DFT results

[r2SCAN ΔSCF on r2SCAN+rVV10 geometries] α-cristobalite SiO2(101) with 4.9 Q³ silanols/nm², Ir atom (in a molecule with no bond to the surface; bonded to 9 C) of intact adsorbed (1,3-cyclohexadiene)(methylcyclopentadienyl)iridium, adsorbed at an areal density of 0.61/nm² (remark: not checked against measurements; less sure for a transition metal in a compound): core-level Ir 4f7/2 binding-energy shift (relative to Ir bonded to 9 C in gaseous Ir(MeCp)(chd)) = 0.12 eV, initial-state part of the Ir 4f7/2 shift (relative to Ir bonded to 9 C in gaseous Ir(MeCp)(chd)) = 0.72 eV, final-state (screening) part of the Ir 4f7/2 shift (relative to Ir bonded to 9 C in gaseous Ir(MeCp)(chd)) = -0.60 eV